Computed values

| compound | space group | case | functional | remark | result |
|---|---|---|---|---|---|
| Hf₄C₂SbTe | P6̄m2, hexagonal | B_C, substitution level 1/8 | optPBE-vdW | - | DOS within ~0.4 eV of EF 0.364 states/eV per atom |
| HfSn4S9Se | - | neutral S vacancy (site 9 of 9) in a sheet, 30-atom cell | r²SCAN | - | electron affinity χ 5.23 eV |
| Ni₂Sn₂Sb (nickel tin antimonide) | P2₁/m, monoclinic | - | GGA-PBEsol | - | DOS within ~0.2 eV of EF 0.417 states/eV per atom |
| intermetallic WPtNi₂ | I4̄m2, tetragonal | W_Ni⁰ (site 2 of 2), supercell size: 36 atoms, reference: pure elements | HSE | doubtful: it includes the strain energy of another functional's geometry | energy of formation 1.33 eV |
| Ca₃SiO | Imma, orthorhombic | Cd_Ca (11-fold site), 16.7% Cd doping | r²SCAN | - | lattice parameter a 6.610 Å; b 9.510 Å; unit-cell edge length c 6.610 Å; average distance from the dopant site to its 2 nearest neighbors 2.631 Å; ΔV_atom/V_atom 0.164 % |
| ScTiNi | Pnma | (001) surface, 14.7 Å film | HISS | doubtful: it includes the strain energy of another functional's geometry | γ_surf 2.04 J m-2 |
| YCu₃O₄ (yttrium copper oxide) | Pm3̄n, cubic | - | PBEsol+DMFT | - | largest persistent d-electron local moment in the paramagnet 0.163 μB; largest instantaneous d-electron local moment 0.660 μB |
| intermetallic Ca₂ZrPd₉ | P4/mmm, tetragonal | Zr_Ca⁰, supercell size: 24 atoms | r²SCAN | - | DOS within ~0.4 eV of EF 0.528 states/eV per atom |
| Li₄ScIn₃Te₈ (lithium scandium indium telluride) | C2/m, monoclinic | - | PET-OMAD-S (machine-learned potential) | - | VRH shear modulus G 14.54 GPa; Young's modulus E in the Hill approximation 38.76 GPa; maximum phonon frequency at Γ (simulation cell) 285.0 1/cm; E_mix (ref. LiScTe₂ and LiInTe₂, both Pnnm) 9.491 meV per atom; Voigt-Reuss-Hill Poisson ratio ν_VRH 0.333; longitudinal wave velocity of the polycrystalline aggregate 3.190 km/s |
| HfTe | P4/nmm | sheet, 3 layers | LDA | - | DOS within ~0.2 eV of EF 0.655 states/eV per atom |
| ordered CsCl₀.₇₅Br₀.₂₅ | I4/mmm, tetragonal | - | revTPSS | doubtful: it includes the strain energy of another functional's geometry | formation energy -2.00 eV/atom |
| intermetallic ZrPtZn₂ | F4̄3m, cubic | - | SevenNet-l3i5 (machine-learned potential) | without LO-TO splitting | highest Γ-point phonon frequency 165 1/cm |
| VTaC₂ (vanadium tantalum carbide) | P3, trigonal | Nb_Ta (site 3 of 3), substitution level 1/9 | GGA-PBEsol | - | DOS within ~0.4 eV of EF 0.503 states/eV per atom |
| (100)-oriented intermetallic AgSnBi surface | I4mm, tetragonal | 5.0 Å thin film | r²SCAN | - | calculated band gap Eg 0.00 eV |
| (001)-oriented BaTeS₃ surface | Pnma, orthorhombic | 11.0 Å thin film | WC | - | calculated smallest direct gap 1.979 eV |
| GaIn₅TeSe₅ | - | Te_Se⁰ (site 2 of 5) in a sheet, supercell size: 36 atoms | GGA-PBEsol | - | ionization energy 5.62 eV |
| CaGa4O7 | C2/c | Re substituting for Ga (site 2 of 2), 1 in 8 | GGA-PBEsol | - | total magnetization of the cell 2 μB; largest local magnetic moment (spin contribution) 0.935 μB |
| intermetallic Ta₂Ru₅Co | P4/mmm, tetragonal | - | SevenNet-l3i5 (machine-learned potential) | - | elastic stiffness constant C44 46.83 GPa; Voigt-Reuss-Hill Poisson ratio ν_VRH 0.423 |
| intermetallic LaY₂Li₃ | P4/mmm, tetragonal | - | BEEF-vdW | - | average volume per atom 26.7 A^3/atom |
| Ni4AgIn | F-43m | - | SOGGA | not the ground state; doubtful | DOS within ~0.4 eV of EF 1.067 states/eV per atom |
| Ca2ZnO3 | Immm | (010) surface, 14.0 Å film | HSE | - | electron affinity χ 1.21 eV |
| Sc₃Ti₅N₈ (scandium titanium nitride) | R3̄m, rhombohedral | Ti_Sc⁰, supercell size: 32 atoms | SOGGA11 | - | DOS within ~0.4 eV of EF 0.379 states/eV per atom |
| (101̄0)-oriented intermetallic Mg₆Ir₂Rh surface | P3̄m1, trigonal | 7.8 Å thin film | HSE | - | DOS within ~0.2 eV of EF 0.255 states/eV per atom |
| Ca₂PbI₆ (calcium lead iodide) | P3̄1m, trigonal | V_Ca⁰, supercell size: 27 atoms | HSE06+D3(BJ) | doubtful | total magnetization of the cell 0.249 μB; largest local magnetic moment (spin contribution) 0.014 μB |